With ωB97X-D3(BJ), we obtain for the gas-phase reaction Rh(acac)(cod) + CH3CH2I → Rh(C2H5)(acac)(cod)I (acac: acetylacetonate, cod: 1,5-cyclooctadiene) a Rh Hirshfeld charge (first reactant) of 0.34 e, a d(C–I) of the reacting bond in the second reactant of 2.13 Å, a C–I Mayer bond order in the second reactant (reacting bond) of 1.03 and a C Hirshfeld charge (reaction site, second reactant) of -0.08 e.
Calculations on the gas-phase oxidative addition Rh(Me-amd)(CO)2 + SiH2Cl2 → Rh(Me-amd)(SiH2Cl)Cl(CO)2 (Me-amd: N,N'-dimethylacetamidinate) with ωB97X-D3(BJ) yield a Rh Hirshfeld charge (first reactant) of 0.22 e, a d(Si–Cl) of the reacting bond in the second reactant of 2.04 Å, a Si–Cl Mayer bond order in the second reactant (reacting bond) of 1.18 and a Hirshfeld partial charge on the Si atom of the second reactant of 0.35 e.